compound & space group & case & functional & result \\
\hline
C3I3N3 & R-3c & at 1.5 GPa & r²SCAN+rVV10 & volume 19.8 Å³/atom \\
RbFeGaF$_6$ & P312, No. 149 & - & mTASK & largest spin moment on one atom 3.824 μB \\